{"compound": "TlRb2PO4", "space_group": "Imm2, no. 44", "method": "HSE06 hybrid DFT", "optical absorption threshold at 10 per micron [eV]": 5.284, "R at 589 nm [%]": 6.861, "index of refraction n for 589 nm light": 1.710, "absorption index k at 589 nm": 0.000, "index of refraction n for 193 nm light": 2.141, "absorption index k at 193 nm": 0.600}
{"compound": "GaB3NPAs2", "space_group": "Cm", "method": "PBEsol0", "optical absorption threshold at 10 per micron [eV]": 3.790, "R at 589 nm [%]": 26.58, "index of refraction n for 589 nm light": 3.127, "absorption index k at 589 nm": 0.060, "index of refraction n for 193 nm light": 3.768, "absorption index k at 193 nm": 2.630}
{"compound": "Ac2HfN2Se2", "space_group": "I4/mmm", "system": "on the lattice of Ac2HfN2S2", "method": "revPBE0", "optical absorption threshold at 10 per micron [eV]": 3.774, "R at 589 nm [%]": 21.60, "index of refraction n for 589 nm light": 2.737, "absorption index k at 589 nm": 0.000, "index of refraction n for 193 nm light": 3.088, "absorption index k at 193 nm": 1.379}
{"compound": "AgAlSe2", "space_group": "P-4m2", "system": "+1.5% biaxial strain in the (001) plane", "lab value": "unstrained AgAlSe2 (chalcopyrite, I-42d): refractive index = 2.47", "method": "HSE06 hybrid DFT", "optical absorption threshold at 10 per micron [eV]": 3.663, "R at 589 nm [%]": 18.62, "index of refraction n for 589 nm light": 2.509, "absorption index k at 589 nm": 0.140, "index of refraction n for 193 nm light": 2.346, "absorption index k at 193 nm": 1.571}
{"compound": "RuCrP", "space_group": "Pnma, no. 62", "system": "at 7.5 GPa", "method": "HSE06 hybrid DFT", "optical absorption threshold at 10 per micron [eV]": 1.240, "R at 589 nm [%]": 54.62, "index of refraction n for 589 nm light": 5.022, "absorption index k at 589 nm": 2.828, "index of refraction n for 193 nm light": 1.929, "absorption index k at 193 nm": 2.024}
{"compound": "PbSnSr8O12", "space_group": "R-3, no. 148", "system": "-2% uniaxial deformation along [11-20]", "method": "HSE06 hybrid DFT", "optical absorption threshold at 10 per micron [eV]": 4.508, "R at 589 nm [%]": 10.09, "index of refraction n for 589 nm light": 1.931, "absorption index k at 589 nm": 0.000, "index of refraction n for 193 nm light": 2.371, "absorption index k at 193 nm": 0.443}
{"compound": "Na2Li2TiS2O2", "space_group": "C2/m", "method": "mBJ", "optical absorption threshold at 10 per micron [eV]": 2.445, "R at 589 nm [%]": 17.25, "index of refraction n for 589 nm light": 2.394, "absorption index k at 589 nm": 0.232, "index of refraction n for 193 nm light": 1.735, "absorption index k at 193 nm": 0.361}
{"compound": "silver hexachlororhenate", "space_group": "Fm-3m, no. 225", "method": "HSE12", "optical absorption threshold at 10 per micron [eV]": 4.358, "R at 589 nm [%]": 12.11, "index of refraction n for 589 nm light": 2.067, "absorption index k at 589 nm": 0.000, "index of refraction n for 193 nm light": 2.118, "absorption index k at 193 nm": 0.358}
{"compound": "silicon carbide", "space_group": "P3m1, no. 156", "system": "+1% uniaxial deformation along [1-100]", "lab value": "unstrained SiC (phase not stated): refractive index = 2.67 (infrared)", "method": "HSE06 hybrid DFT", "optical absorption threshold at 10 per micron [eV]": 5.712, "R at 589 nm [%]": 18.46, "index of refraction n for 589 nm light": 2.507, "absorption index k at 589 nm": 0.000, "index of refraction n for 193 nm light": 3.633, "absorption index k at 193 nm": 0.537}
{"compound": "ZrTiPd2Si2", "space_group": "R3m", "system": "+2.4% biaxial strain in the (11-20) plane, other dimensions held", "method": "DFT (PBEsol)", "optical absorption threshold at 10 per micron [eV]": 1.433, "R at 589 nm [%]": 59.61, "index of refraction n for 589 nm light": 4.843, "absorption index k at 589 nm": 3.717, "index of refraction n for 193 nm light": 1.155, "absorption index k at 193 nm": 2.437}
{"compound": "cesium hexafluorotantalate(V)", "space_group": "R-3m, no. 166", "system": "same cell size and shape as RbTaF6", "method": "r2SCAN meta-GGA", "optical absorption threshold at 10 per micron [eV]": 7.182, "R at 589 nm [%]": 4.877, "index of refraction n for 589 nm light": 1.567, "absorption index k at 589 nm": 0.000, "index of refraction n for 193 nm light": 1.873, "absorption index k at 193 nm": 0.000}
{"compound": "TaLi7O6", "space_group": "R3, no. 146", "system": "applied [0001]–[11-20] shear of +1.5%", "method": "DFT (PBEsol)", "optical absorption threshold at 10 per micron [eV]": 4.728, "R at 589 nm [%]": 11.27, "index of refraction n for 589 nm light": 2.011, "absorption index k at 589 nm": 0.000, "index of refraction n for 193 nm light": 1.612, "absorption index k at 193 nm": 0.885}
{"compound": "carbon disulphide", "space_group": "Cmce, no. 64", "method": "HLE16", "optical absorption threshold at 10 per micron [eV]": 3.729, "R at 589 nm [%]": 12.41, "index of refraction n for 589 nm light": 2.088, "absorption index k at 589 nm": 0.000, "index of refraction n for 193 nm light": 1.030, "absorption index k at 193 nm": 0.003}
{"compound": "LiO2I", "space_group": "C2/c, no. 15", "method": "MGGAC", "optical absorption threshold at 10 per micron [eV]": 2.501, "R at 589 nm [%]": 24.35, "index of refraction n for 589 nm light": 2.944, "absorption index k at 589 nm": 0.115, "index of refraction n for 193 nm light": 1.671, "absorption index k at 193 nm": 1.182}
{"compound": "copper aluminum sulfide", "space_group": "R3m, no. 160", "lab value": "CuAlS2 (chalcopyrite, I-42d): refractive index = 2.4", "method": "r2SCAN meta-GGA", "optical absorption threshold at 10 per micron [eV]": 3.046, "R at 589 nm [%]": 25.14, "index of refraction n for 589 nm light": 3.011, "absorption index k at 589 nm": 0.016, "index of refraction n for 193 nm light": 2.700, "absorption index k at 193 nm": 1.659}
{"compound": "cubic double perovskite strontium aluminum tantalate", "system": "-1% uniaxial deformation along [110]", "method": "TPSSh", "optical absorption threshold at 10 per micron [eV]": 5.312, "R at 589 nm [%]": 11.92, "index of refraction n for 589 nm light": 2.054, "absorption index k at 589 nm": 0.000, "index of refraction n for 193 nm light": 1.893, "absorption index k at 193 nm": 1.417}